| Crystal | Case | Functional | Remark | Result |
|---|---|---|---|---|
| borosilicate glass with four B to 15 Si (modelled as Si30B8O72) | reaction Si-O + H2 → Si-H + H-O of one molecule with one Si-O bond, at one 1.63 Å bond picked as typical, with the attacked Si bonded to 4 O, and the leaving O to 2 Si at an angle of 126° to the bond | transition-state theory on r²SCAN+rVV10 | not checked against measurements; the glass is a bond-switching model; may be several orders of magnitude too high; no tunnelling or back reaction | log10 of the reaction rate constant k in s⁻¹ at 25 °C, starting from the molecular precursor state beside the bond -34.8; log₁₀ k_eff (effective rate per bond in s⁻¹, equilibrium with 1 bar gas, 25 °C) -38.9 |
| O/Ru(0001) at θ = 1/4 ML, hcp hollow sites, (2×2) | band of the rock of CH3 bonded to Ru (the higher in wavenumber of 2 such; one mode per cell) at the reacting site after the step InMe3 → InMe2* + Me*, lateral cell size 1.0 nm² | PBEsol | such values missed their lab check in r2SCAN+rVV10; another conformer than in r2SCAN+rVV10; the product may have lower forms | vibrational frequency in the harmonic approximation 669 cm^-1 |